{"formula": "amorphous InGaZnO₄ with a low mass density of 5.53 g cm⁻³", "case": "O atom (neighbours Ga at 1.80 Å (which has 4 O), Zn at 1.95 Å (4 O), In at 2.08 Å (3 O); 1.72 Å from the defect) at an O vacancy (charge 0; the missing O was bonded to 3 In and 1 Ga; nearest metals In at 2.2 Å, Ga at 2.2 Å, In at 2.4 Å, In at 2.8 Å and In at 3.0 Å), 1 eV smearing, energy calibration from the experimental ZnO peak position", "xc": "r2SCAN with half a core hole", "remark": "such values missed their lab check; a learned potential made the glass", "O K-edge onset energy (σ = 0.25 Mb) [eV]": 531.75, "intensity-weighted mean energy of the O K-edge absorption (528–548 eV) [eV]": 538.93, "E_peak (O K-edge XAS, peak 1 of 2) [eV]": 536.2, "O K-edge XAS peak position (peak 2 of 2) [eV]": 543.0}
{"formula": "amorphous oxide of In and Zn in the atomic ratio 1:3", "case": "O atom (neighbours Zn at 1.85 Å (which has 4 O), Zn at 1.86 Å (4 O), In at 2.02 Å (6 O); 3.45 Å from the defect) at an O vacancy (charge +2; the missing O was bonded to 4 Zn; nearest metals Zn at 2.4 Å, Zn at 2.5 Å, Zn at 2.6 Å, Zn at 2.6 Å and Zn at 3.3 Å), 1 eV smearing, energy calibration from the experimental ZnO peak position", "xc": "LAK with a full core hole on r2SCAN geometries", "remark": "such values missed their lab check; a learned potential made the glass; includes a lasting rearrangement of the glass", "O K-edge onset energy (σ = 0.25 Mb) [eV]": 531.37, "intensity-weighted mean energy of the O K-edge absorption (528–548 eV) [eV]": 538.84, "E_peak (O K-edge XAS, peak 1 of 4) [eV]": 534.3, "O K-edge XAS peak position (peak 2 of 4) [eV]": 536.3, "O K-edge absorption peak energy (3rd of 4 peaks) [eV]": 539.4, "O K-edge NEXAFS peak position (4th of 4) [eV]": 541.9}